[r2SCAN+rVV10] hydroxylated monoclinic HfO2(-111), with 2.3 terminal OH, 2.3 bridging OH and 2.3 H2O per nm², reaction O-H* + WF6 → O-WF5* + HF (first ligand exchange), 1.31 nm² cell (remark: includes a rearrangement of the surface): ZPE correction to E_ads (before reaction) = 0.06 eV